With r2SCAN+U, we obtain for Sr₂MoO₄ (Immm) a Sr-4d N(EF) per eV per Sr atom of 0.015, a Mo-4d N(EF) per eV per Mo atom of 0.42 and an O-2p N(EF) per eV per O atom of 0.050. With r²SCAN, we obtain for Mg₂Ag₅Al₃ (C2/m) a bulk resistivity times mean free path along the axis where the product is largest of 18.3 ×10⁻¹⁶ Ω m². Calculations on La6Zn5Bi (Cmmm) with r²SCAN yield an ε″ (interband, 0.5 eV) of 50, an ε″ (interband, 0.75 eV) of 41, an ε″ (interband, 1 eV) of 38, an ε″ (interband, 1.25 eV) of 37, an ε″ (interband, 1.5 eV) of 33 and an ε″ (interband, 2 eV) of 21. With r²SCAN, we obtain for CaCoRuC₂ (I4̄m2) a shear modulus G of 49.3 GPa, a Young's modulus (Y) of 132 GPa, a Poisson's ratio of 0.33, a ρ_calc of 5.80 g/cc, a B of 124 GPa and a universal anisotropy factor AU of 9.9. Calculations on Mg₃Cu₇Si₄ (C2/m) with r²SCAN yield a Cu-3d N(EF) per eV per Cu atom of 0.092 and a Si-3p N(EF) per eV per Si atom of 0.44. With r²SCAN, we obtain for Y2AuAl2 (C2/m) an ε″ (interband, 0.5 eV) of 64, an ε″ (interband, 0.75 eV) of 47, an ε″ (interband, 1 eV) of 37, an ε″ (interband, 1.25 eV) of 26, an ε″ (interband, 1.5 eV) of 21 and an ε″ (interband, 2 eV) of 13. With r²SCAN, we obtain for Hf4BiSbAs2 (P-6m2) an arsenic 4p occupation number per atom of 3.7 and a barycentre of the filled part of the As 4p band referenced to the Fermi energy of -4.50 eV. Calculations on TaVP (P6̄2m) with r²SCAN yield a tantalum 5d occupation number per atom of 4.2, a barycentre of the filled part of the Ta 5d band referenced to the Fermi energy of -3.24 eV, a vanadium 3d occupation number per atom of 4.1, a barycentre of the filled part of the V 3d band referenced to the Fermi energy of -1.93 eV, a phosphorus 3p occupation number per atom of 3.6 and a barycentre of the filled part of the P 3p band referenced to the Fermi energy of -5.42 eV. With r²SCAN, we obtain for LaNiRhSbAs (P4/nmm) a La-5d N(EF) per eV per La atom of 0.25, a La-4f N(EF) per eV per La atom of 0.054, a Ni-3d N(EF) per eV per Ni atom of 0.17, a Rh-4d N(EF) per eV per Rh atom of 0.68, a Sb-5s N(EF) per eV per Sb atom of 0.016 and a Sb-5p N(EF) per eV per Sb atom of 0.23. Calculations on Rb₂TlYCl₆ (P2₁/c) with r2SCAN+rVV10 yield a conduction-band density-of-states effective mass of 1.1 m_e, a 300 K effective density of conduction-band states NC of 2.9e+19 per cm³, an energy separation to the next conduction band of 0.03 eV, a hole effective mass of 2.2 m_e, a hole DOS effective mass of 3.8 m_e and a 300 K effective density of valence-band states NV of 1.8e+20 per cm³. Calculations on NaCeScCl6 (C2/c) with r2SCAN+U yield a distance between the nearest scandium and chlorine atoms of 2.54 Å, a distance between the nearest cerium and chlorine atoms of 2.78 Å and a distance between the nearest sodium and chlorine atoms of 2.83 Å. Calculations on SrRhPdSn₂ (P4/nmm) with r²SCAN yield a Sr-4d N(EF) per eV per Sr atom of 0.49, a Rh-4d N(EF) per eV per Rh atom of 0.54, a Pd-4d N(EF) per eV per Pd atom of 0.25, a Sn-5s N(EF) per eV per Sn atom of 0.056 and a Sn-5p N(EF) per eV per Sn atom of 0.53. With r²SCAN, we obtain for Ba₂RuRhGa₆ (Immm) an ε″ (interband, 3 eV) of 17 and an ε″ (interband, 5 eV) of 6.0. Calculations on SrMgZn₂In₂ (P3̄m1) with r²SCAN (remark: metallic, and in good metals electrons carry most of the heat) yield a Pugh's ratio B/G of 3.08, a longitudinal wave speed cL of 3.50 km/s, a S-wave velocity VS of 1.67 km/s, a Debye-averaged speed of sound of 1.88 km/s, a Debye temp. of 194 K and a κ_min of 0.46 W/(m K). With r²SCAN, we obtain for La2Ag (P4/mmm) a C11 of 57.4 GPa, a C12 of 28.5 GPa, a C13 of 27.0 GPa, a C33 of 43.5 GPa, a C44 of 23.4 GPa and a C66 of 16.4 GPa. Calculations on Sc2Mg3Cu2 (Cmmm) with r²SCAN (remark: elastically unstable) yield a C44 of -5.2 GPa, a C55 of 37.5 GPa and a C66 of 53.5 GPa.